DFT results

Task: estimate the HSE06 ΔSCF on r²SCAN geometries result for an O atom (neighbours Ga at 1.90 Å (which has 3 O), In at 2.12 Å (5 O), In at 2.12 Å (5 O); 3.16 Å from the defect) at an O vacancy holding one H (charge -1; as H on metal; the missing O was bonded to 2 In and 1 Ga; nearest metals In at 1.9 Å, In at 2.5 Å, Ga at 3.1 Å, Ga at 3.7 Å and Ga at 3.8 Å) in InGaZnO4 in the amorphous state (remark: not checked against measurements; a learned potential made the glass; it may ionize in a larger cell; metals trap two of the electrons, and in HSE06 such forms are almost never as stable as charge +1; without the cell's charged background, about 0.2 eV higher per unit of positive charge).
Answer: core-level O 1s binding-energy shift (relative to its element's mean in the defect-free film) -0.90 eV